[r²SCAN] Nb2FePtSn2 [I-42d]: calculated electronic band gap = 0.70 eV